With PBEsol, we obtain for Rb₃Nb₃O₆(BO₃)₂ (P31m) a formation energy of -2.57 eV atom⁻¹.